Computed values

| formula | symmetry | system | functional | remark | result |
|---|---|---|---|---|---|
| KRbS(010) surface | Pnma | thickness t = 9.9 Å | r²SCAN+D4+SOC | - | electron affinity (EA) 1.00 eV |
| Cu2S4Tl2Zr(010) surface | C2/m | thickness t = 5.6 Å | r2SCAN meta-GGA | - | calculated band gap 1.23 eV |
| Ca2MgSTe2 | Immm | - | r2SCAN meta-GGA | doubtful: the cell and its end members may not have kept one structure | ΔE_mix vs. Immm Ca2MgS3 and Immm Ca2MgTe3 43.79 meV atom⁻¹ |
| stannite Cu2HgSiTe4(100) surface | - | thickness t = 15.2 Å | r2SCAN meta-GGA | doubtful: it includes the strain energy of another functional's geometry | surface energy σ 0.49 J/m2 |
| Cs4NiO4 | C2/m | - | HSE06 hybrid DFT | - | cell parameter a 10.44 Å; b-axis lattice constant 6.613 Å; c-axis length 6.761 Å; mass density 5.003 g/cm^3; average nearest-neighbour interatomic distance 2.306 Å; β (conventional cell) 111.5 deg |
| BeCd2S4Zn | R3m | - | PET-OMat-S (machine-learned potential) | - | average volume per atom 21.6 Å³ per atom |
| W3Mo | P4/nmm | (100) surface, 9.4 Å film | r2SCAN meta-GGA | - | DOS within ~0.2 eV of E_F 1.015 states/eV per atom |
| KPZn | P-6m2 | Hg on the Zn site (Hg_Zn), x_Hg = 12.5% | TPSSh | - | calculated maximum bandgap in the neighbourhood of the Fermi energy 1.188 eV; calculated occupied-unoccupied gap 1.188 eV |
| GeK2MgS4(100) surface | I-42m | thickness t = 11.4 Å | DFT-LDA | - | electron affinity (EA) 3.50 eV |
| vanadium dioxide | I41/amd | - | AM05 | - | DOS within ~0.4 eV of E_F 0.612 states/eV per atom; spin polarization around the Fermi energy 91.05 %; largest local magnetic moment (spin contribution) 1.036 μ_B |
| Al3Au2NiSc2Zr(010) surface | Amm2 | thickness t = 18.7 Å | optB86b-vdW | doubtful: it includes the strain energy of another functional's geometry | surface energy σ 1.83 J/m2 |
| ordered Ba0.5Ca0.5(001) surface | P4/nmm | thickness t = 9.0 Å | r2SCAN meta-GGA | - | average nearest-neighbour interatomic distance 4.027 Å; slab thickness between the outermost nuclei 6.652 Å; min. internuclear distance 3.865 Å |
| MgZrRhNi | F-43m | neutral Zr-on-Mg antisite, 32-atom cell, from the pure elements | GGA-PBEsol | - | ΔE_f -0.23 eV |
| Ag12CdMg10Pb | C2/m | - | PET-OMat-S (machine-learned potential) | - | average volume per atom 19.1 Å³ per atom |
| AgAu9Cu2 | Cmmm | - | GGA-PBEsol | - | bulk modulus B_0 168 GPa |
| As3SbTe4Y8 | R-3m | neutral vacant As site (Va_As), 32-atom cell, μ_i = μ_i(pure element) | GGA-PBEsol | - | ΔE_f 4.12 eV |
| Ca2PtAl3 | R-3m | - | HSE06 hybrid DFT | - | DOS within ~0.4 eV of E_F 0.355 states/eV per atom |
| tungsten diarsenide(110) surface | Cmc21 | thickness t = 12.6 Å | PET-OMat-S (machine-learned potential) | - | surface energy σ 1.55 J/m2 |
| AlPo2Tl(101) surface | I4/mcm | thickness t = 5.4 Å | mTASK | - | ionization energy 4.73 eV |
| W5As4 | I4/m | (110) surface, 6.8 Å film | rev-vdW-DF2 | doubtful: it includes the strain energy of another functional's geometry | surface energy σ 1.31 J/m2 |
| strontium pyrovanadate | - | (110) surface slab, ~12 Å thick, indexed on the ordered crystal's axes, outermost O replaced by Se | SOGGA | - | calculated minimum direct band gap 2.132 eV |
| Ba6PtSb2 | P31m | In on the Sb site (In_Sb), 1/6 substitution | GGA-PBEsol | - | DOS within ~0.4 eV of E_F 0.899 states/eV per atom |
| NiAs-type CuSn | - | Ni on the Sn site (Ni_Sn), 1/16 substitution | AM05 | - | DOS within ~0.4 eV of E_F 0.394 states/eV per atom |
| Al2Ca3Si2(010) surface | Immm | thickness t = 4.5 Å | r²SCAN+rVV10 | - | surface energy σ 1.00 J/m2 |